Computed values

formula	system	functional	remark	thermochemical threshold energy at 0 K [eV]
gas-phase ion-pair formation e⁻ + HfF4(NCMe) → HfF3(NCMe)⁺ + F⁻ + e⁻	NCMe: acetonitrile	B2GP-PLYP-D3(BJ)//ωB97X-D3(BJ)	not checked against measurements	9.03
the gas-phase dissociative ionization e⁻ + CrCl → Cr + Cl⁺ + 2 e⁻	-	ωB97M-V//ωB97X-D3(BJ)	not checked against measurements	16.91
gas-phase DEA reaction NbH3 + e⁻ → NbH2⁻ + H	-	PBE0-D3(BJ)//ωB97X-D3(BJ)	not checked against measurements; a structure keeps a stray imaginary mode	1.57
gas-phase ion-pair formation e⁻ + SiCl(OEt) → SiCl⁻ + OEt⁺ (rearranged) + e⁻	-	CCSD(T)//ωB97X-D3(BJ)	not checked against measurements	9.93
electron-induced dipolar dissociation of gaseous GeF2Cl into Cl⁻ and GeF2⁺	-	ωB97M-V//ωB97X-D3(BJ)	not checked against measurements	9.51
gas-phase dissociative ionization e⁻ + SiMe2(OtBu) → SiMe(OtBu)⁺ + CH3 + 2 e⁻	-	r²SCAN-D4//ωB97X-D3(BJ)	not checked against measurements	9.61
gas-phase dissociative electron attachment e⁻ + CoCp(CO)(PH3) → CoCp(CO)⁻ + PH3	-	r²SCAN-D4//ωB97X-D3(BJ)	not checked against measurements; the double hybrid and the other functionals disagree	0.23
dissociative electron capture by gaseous ZrCl3(NC4H8) to give ZrCl2(NC4H8) + Cl⁻	ligand: pyrrolidino	PBE0-D3(BJ)//ωB97X-D3(BJ)	not checked against measurements	1.46
gas-phase dissociative ionization e⁻ + SbH2Me → SbHMe⁺ + H + 2 e⁻	-	r²SCAN-D4//ωB97X-D3(BJ)	not checked against measurements	10.90
gas-phase dissociative ionization e⁻ + GeH3(NHtBu) → GeH3⁺ + NHtBu + 2 e⁻	-	B2GP-PLYP-D3(BJ)//ωB97X-D3(BJ)	not checked against measurements	11.25
CFI2⁺ formation from gas-phase CFBrI2 (e⁻ + CFBrI2 → CFI2⁺ + Br + 2e⁻)	-	B2GP-PLYP-D3(BJ)//ωB97X-D3(BJ)	this method's mean absolute error is over its lab check's limit	10.03
YCl⁺ formation from gas-phase YCl2 (e⁻ + YCl2 → YCl⁺ + Cl + 2e⁻)	-	CCSD(T)//ωB97X-D3(BJ)	not checked against measurements	11.46
dissociative electron attachment to gas-phase HF producing F⁻ and H	-	r²SCAN-D4//ωB97X-D3(BJ)	not checked against measurements	2.40
the gas-phase dissociative electron attachment e⁻ + RhFCl → RhCl⁻ + F	-	CCSD(T)//ωB97X-D3(BJ)	not checked against measurements	2.47
gas-phase DEA pathway of ScI2(OH) with ScI2⁻ as the ionic fragment and OH as the neutral fragment	-	PBE0-D3(BJ)//ωB97X-D3(BJ)	not checked against measurements	3.70
gas-phase DEA reaction CoOCl + e⁻ → CoCl⁻ + O	-	CCSD(T)//ωB97X-D3(BJ)	not checked against measurements; some of this molecule's thresholds have a large triples correction	2.99
the gas-phase dissociative electron attachment e⁻ + SbH2Br → SbHBr + H⁻	-	ωB97M-V//ωB97X-D3(BJ)	not checked against measurements	1.90
the gas-phase dissociative electron attachment e⁻ + Co(NH2)2 → Co(NH2)⁻ + NH2	-	CCSD(T)//ωB97X-D3(BJ)	not checked against measurements	2.65
gas-phase dissociative electron attachment e⁻ + HfCl(NMe2)3 → Hf(NMe2)3⁻ + Cl	-	ωB97M-V//ωB97X-D3(BJ)	not checked against measurements	5.62
the gas-phase dissociative ionization e⁻ + Te(iPr) → Te⁺ + iPr + 2 e⁻	-	PBE0-D3(BJ)//ωB97X-D3(BJ)	not checked against measurements; a structure keeps a stray imaginary mode	11.05
H2NO⁺ formation from gas-phase NH2OH (e⁻ + NH2OH → H2NO⁺ + H + 2e⁻)	parent molecule: hydroxylamine	CCSD(T)//ωB97X-D3(BJ)	-	12.30
gas-phase dissociative electron attachment e⁻ + ZnEt(NHtBu) → Zn(NHtBu)⁻ + C2H5	-	PBE0-D3(BJ)//ωB97X-D3(BJ)	not checked against measurements	1.65
the gas-phase dissociative electron attachment e⁻ + CF2Br2 → CFBr2⁻ + F	-	CCSD(T)//ωB97X-D3(BJ)	not checked against measurements	2.45
cleavage of gaseous (MgF2)2 into the monomer anion MgF2⁻ and a neutral MgF2 monomer upon electron capture	-	PBE0-D3(BJ)//ωB97X-D3(BJ)	not checked against measurements	1.69